First-principles data

Li2CuMn3O8 (C2/m) by PBE -> total magnetic moment per atom 0.00 Bohr magnetons per atom
VMgO3 (R-3, no. 148) by PBEsol -> max. atomic moment 0.75 μB, net magnetization 0.24 T, magnitude of the spin polarisation of the Fermi-level density of states 100 %, energetic preference for ferromagnetism over the lowest-lying alternative ordering 10 meV per magnetic atom
Ca3Cs3H2Cl7 (P4/mmm, no. 123) by r2SCAN+rVV10 -> computed lowest direct bandgap 4.45 eV
YGdI5Br (P1, no. 1) by r2SCAN+rVV10 -> ΔHf -1.69 eV per atom